- NaBiTi₂O₆ in #107: r²SCAN volumetric mass density 5.57 g/cm³, cohesive energy of the solid 5.60 eV/atom; vs measured: Na0.5Bi0.5TiO3 (alloy, rhombohedral perovskite, R3c): density = 6.01 g/cm³ (ceramic, X-ray density, powder XRD Rietveld)